Computed values

When SiClF* → SiF* + Cl* on Si-terminated HfSi(210) (b < c < a) is calculated with rev-vdW-DF2, the TS Si···Cl distance (bond cleavage) is 2.79 Å, the magnitude of the imaginary vibrational wavenumber at the saddle point, slab kept rigid is 71 cm⁻¹, the q<sub>ads</sub>(TS), net Bader charge is -0.73 e and the change in forward activation energy on including zero-point energy is -0.01 eV.